DFT results

Q: What does PBEsol give for Hf5ZrSe3 (R3)?
A: The softest optical mode frequency at q = 0 (negative if unstable) is 95.77 1/cm.

Task: estimate the SevenNet-0 (machine-learned potential) result for Pb2MgZnTe4 (Pmmm).
Answer: softest optical mode frequency at q = 0 (negative if unstable) -87.63 1/cm

Q: What does PBEsol give for Nb4W2RhCu (R-3m)?
A: The softest optical mode frequency at q = 0 (negative if unstable) is 99.78 1/cm.

Q: What does HSE06 give for La2CoNiC (P4/mmm)?
A: The softest optical mode frequency at q = 0 (negative if unstable) is -37.14 1/cm.

Task: estimate the PBEsol result for Nb3Ru2Mo4 (P-3m1).
Answer: softest optical mode frequency at q = 0 (negative if unstable) 114.2 1/cm

Q: What does PET-OMat-S (machine-learned potential) give for Y2Pt4PbGa (P-3m1)?
A: The softest optical mode frequency at q = 0 (negative if unstable) is 53.80 1/cm.

Q: What does PET-OMAD-S (machine-learned potential) give for Si5CSn4 (R3m)?
A: The softest optical mode frequency at q = 0 (negative if unstable) is 36.85 1/cm.

Task: estimate the SevenNet-0 (machine-learned potential) result for SrBiPO6 (P312).
Answer: softest optical mode frequency at q = 0 (negative if unstable) 86.80 1/cm

Q: What does LDA give for Hf2ReRh (P4/mmm)?
A: The softest optical mode frequency at q = 0 (negative if unstable) is 96.05 1/cm.

Q: What does PET-OMAD-S (machine-learned potential) give for LaAu4Ga3 (P4/mmm)?
A: The softest optical mode frequency at q = 0 (negative if unstable) is 18.56 1/cm.

Task: estimate the EAM (force field) result for Au3Cu2 (P-3m1).
Answer: softest optical mode frequency at q = 0 (negative if unstable) 56.08 1/cm

Task: estimate the optB88-vdW result for LiH (P6_3/mmc).
Answer: softest optical mode frequency at q = 0 (negative if unstable) 347.0 1/cm

Q: What does PBEsol give for CaYFe2O5 (P4/mmm)?
A: The softest optical mode frequency at q = 0 (negative if unstable) is -77.85 1/cm.

Task: estimate the PBEsol result for LaHfP2 (R-3m).
Answer: softest optical mode frequency at q = 0 (negative if unstable) 108.3 1/cm

Task: estimate the HSE06 result for TiNi2Al5 (P2/m).
Answer: softest optical mode frequency at q = 0 (negative if unstable) -49.71 1/cm

Q: What does MACE-MPA-0+D3(BJ) (machine-learned potential) give for Ag2SrCaMg2Si2N6 (C2)?
A: The softest optical mode frequency at q = 0 (negative if unstable) is 71.05 1/cm.

Q: What does SevenNet-0 (machine-learned potential) give for CrNiCo4Al2 (R-3m)?
A: The softest optical mode frequency at q = 0 (negative if unstable) is 112.0 1/cm.

Task: estimate the vdW-DF result for Ti3GaC (Pm-3m).
Answer: softest optical mode frequency at q = 0 (negative if unstable) 138.9 1/cm

Q: What does SevenNet-l3i5 (machine-learned potential) give for HfSi3S8 (C2/m)?
A: The softest optical mode frequency at q = 0 (negative if unstable) is -151.4 1/cm.

Task: estimate the MACE-MPA-0 (machine-learned potential) result for Y3TiAl2O9 (P-3m1).
Answer: softest optical mode frequency at q = 0 (negative if unstable) -210.7 1/cm

Q: What does MACE-MPA-0 (machine-learned potential) give for Mn2Co3Ni5 (P4/mmm)?
A: The softest optical mode frequency at q = 0 (negative if unstable) is 67.26 1/cm.

Task: estimate the PBEsol result for CoMn2VO6 (R3) (remark: doubtful).
Answer: softest optical mode frequency at q = 0 (negative if unstable) 167.2 1/cm

Task: estimate the PBEsol result for Ta3Nb2C5 (Immm).
Answer: softest optical mode frequency at q = 0 (negative if unstable) 110.4 1/cm

Task: estimate the PET-OMat-S (machine-learned potential) result for PtCo3 (Imm2).
Answer: softest optical mode frequency at q = 0 (negative if unstable) 113.9 1/cm

Task: estimate the PET-MAD-S 1.6 (machine-learned potential) result for BaIrGe (P4/nmm).
Answer: softest optical mode frequency at q = 0 (negative if unstable) 62.82 1/cm

Task: estimate the PBEsol result for BiPb2NbO6 (Amm2).
Answer: softest optical mode frequency at q = 0 (negative if unstable) 44.64 1/cm, orientationally averaged electronic relative permittivity ε_r,∞ 6.162 and mean long-wavelength refractive index 2.482

Task: estimate the PET-OMat-S (machine-learned potential) result for LaGe3 (P63/mmc).
Answer: softest optical mode frequency at q = 0 (negative if unstable) 45.99 1/cm

Task: estimate the PET-OMat-S (machine-learned potential) result for KRbCd2Sb2Cl12 (C2).
Answer: softest optical mode frequency at q = 0 (negative if unstable) 17.78 1/cm

Task: estimate the HSE06 result for SrNi2SiGe (I4mm).
Answer: softest optical mode frequency at q = 0 (negative if unstable) 71.52 1/cm

Task: estimate the r2SCAN result for MnNiSn (F-43m).
Answer: softest optical mode frequency at q = 0 (negative if unstable) 180.3 1/cm

Q: What does rVV10 give for C24H10F24N10Rh2 (P-1) (at 0.5 GPa)?
A: The softest optical mode frequency at q = 0 (negative if unstable) is 18.69 1/cm.

Task: estimate the PET-OMat-S (machine-learned potential) result for PbHg3S2Se2 (Fmm2).
Answer: softest optical mode frequency at q = 0 (negative if unstable) 19.18 1/cm